DFT results

Cu2ZnSiTe4 in I-4 by HSE06 => theoretical smallest direct band-gap energy Eg,dir 1.45 eV, theoretical band gap in the presence of spin-orbit coupling 1.05 eV [measured: Cu2ZnSiTe4 (stannite, I-42m): band gap = 1.47 eV (300 K, direct)]
ZnPd3O6 in Cmmm by HSE06 => theoretical smallest direct band-gap energy Eg,dir 1.11 eV, theoretical band gap in the presence of spin-orbit coupling 1.08 eV
Na2Ge2O5 in P2_1/c by HSEsol => theoretical smallest direct band-gap energy Eg,dir 4.99 eV, theoretical band gap in the presence of spin-orbit coupling 4.99 eV, theoretical density 3.58 g/cm³
AlCrF6 in R-3 by HSE06 => theoretical smallest direct band-gap energy Eg,dir 5.63 eV
Fe5O7 in Cm by r2SCAN+U => theoretical smallest direct band-gap energy Eg,dir 0.90 eV
GaSnSbO6 in Cmmm by HSE06 => theoretical smallest direct band-gap energy Eg,dir 2.99 eV
TlScS2 in R-3m by r2SCAN+rVV10 => theoretical smallest direct band-gap energy Eg,dir 1.87 eV
Li4RhH4F in I4/m by r2SCAN+rVV10 => theoretical smallest direct band-gap energy Eg,dir 0.79 eV
LiBa3SbO6 in R-3c by HSE06 => theoretical smallest direct band-gap energy Eg,dir 5.11 eV, theoretical band gap in the presence of spin-orbit coupling 4.88 eV
Li4TiSe4 in Pnma by HSE06 => theoretical smallest direct band-gap energy Eg,dir 3.12 eV, theoretical band gap in the presence of spin-orbit coupling 3.06 eV
CaGeO3 perovskite in Pnma by PBEsol => theoretical smallest direct band-gap energy Eg,dir 2.47 eV
GeSiSb2As2 in Pnma by HSE06 => theoretical smallest direct band-gap energy Eg,dir 1.65 eV, theoretical band gap in the presence of spin-orbit coupling 1.46 eV
In2V2O7 in Fd-3m by HSE06 => theoretical smallest direct band-gap energy Eg,dir 2.64 eV, theoretical density 6.24 g/cm³, signed distance to the hull of all other phases (positive above) 91 meV/atom
Cd6Zn(SH)S6Cl in Pm by HSE06 => theoretical smallest direct band-gap energy Eg,dir 2.31 eV, theoretical band gap in the presence of spin-orbit coupling 2.30 eV
GdCuO2 in R-3m by HSE06 => theoretical smallest direct band-gap energy Eg,dir 4.01 eV, theoretical density 6.52 g/cm³, signed distance to the hull of all other phases (positive above) -15 meV/atom
Rb2PdS in Cmcm by HSE06 => theoretical smallest direct band-gap energy Eg,dir 1.20 eV
B-type Y2O3 by HSE06 => theoretical smallest direct band-gap energy Eg,dir 5.84 eV, theoretical band gap in the presence of spin-orbit coupling 5.62 eV, theoretical density 5.49 g/cm³, signed distance to the hull of all other phases (positive above) 48 meV/atom [measured: density = 5.43 g/cm³ (monoclinic); Y2O3 (Ia-3): band gap = 5.6 eV (approximate); Y2O3 (cubic, Ia-3): band gap = 5.6 eV]
W2O3(PO4)2 in P42/m by HSE06 => theoretical smallest direct band-gap energy Eg,dir 4.18 eV
K16O7(O2) in I4/mmm by r2SCAN => theoretical smallest direct band-gap energy Eg,dir 1.84 eV
K4TlVMo2O12 in P-1 by HSE06 => theoretical smallest direct band-gap energy Eg,dir 4.02 eV
norbergite-type Al3BO6 by HSE06 => theoretical smallest direct band-gap energy Eg,dir 7.79 eV
CaZn(SO4)2 in P-4n2 by HSE06 => theoretical smallest direct band-gap energy Eg,dir 6.58 eV, theoretical density 2.89 g/cm³, signed distance to the hull of all other phases (positive above) 9 meV/atom
TaWFeCoGeSi in P1 by r2SCAN => theoretical smallest direct band-gap energy Eg,dir 0.81 eV
Cs2C2O4 in Pbam by HSE06 => theoretical smallest direct band-gap energy Eg,dir 4.95 eV